First-principles data

* SnGaTi<sub>6</sub> [Pm-3]: r2SCAN CIE 1976 lightness 80, CIE a* -2, color parameter b* 3, chroma (C*<sub>ab</sub>) 4